Simulation summary

r2SCAN meta-GGA run on O vacancy near the amorphous Al2O3/amorphous InGaZnO4 interface, 5.1 Å into the amorphous Al2O3 from interface 2, at a site bonded to 3 Al (remark: one site in one model; shallow levels aren't counted; includes a wider rearrangement of the stack; a lower structure may be missing) finished: stable charge across the gap of amorphous InGaZnO4 = 2 e